First-principles data

compound & case & functional & remark & Mo 3d5/2 BE (vs. EF, one-point calibration to experiment) [eV] & Mo 3d5/2 CLS relative to the substrate component [eV] & Mo 3d5/2 initial-state shift vs. the substrate line [eV] & final-state component of the Mo 3d5/2 CLS (referenced to the substrate line) [eV] \\
\hline
Mo(110) (clean surface) & surface Mo atom (bonded to 10 Mo, and to O and C of the adsorbate; 0.1 Å above the adsorbate-free surface's top heavy atom; one of 3 alike) beside intact adsorbed W(CO)6, coverage 0.89 per nm² & r2SCAN ΔSCF on r2SCAN+rVV10 geometries & its lab check passed, but had no case like this; partly dissociated, with a bond stretched by over 18% & 227.99 & 0.10 & 0.22 & -0.12 \\